Computed values

DFT (r2SCAN) predicts that substitutional O at the N site of the Σ5 (310)[001] CSL symmetric tilt boundary in rock-salt TiN (solute swapped for a N atom 3.3 Å from the plane of the boundary, one per 0.57 nm² of boundary area) (remark: not checked against measurements) has an energy of the segregated solute minus that of the solute on a substitutional site in bulk TiN of -0.42 eV.
r2SCAN+rVV10//rev-vdW-DF2 gives the dissociation of adsorbed AlH2(CH3) into adsorbed AlH2 and CH3 on the Al-terminated Ni2Al3(10-11) surface (remark: this method puts whole depositions too far uphill) a reaction energy with each species adsorbed separately of 0.10 eV.